Computed values

compound & space group & case & method & V/N [Å^3/atom] \\
\hline
ZrTiO$_4$ & Pmn2$_1$ & - & GGA-PBE & 11.9 \\
CaInNH2 & P-6m2 & under 1 GPa pressure & vdW-DF-cx & 18.6 \\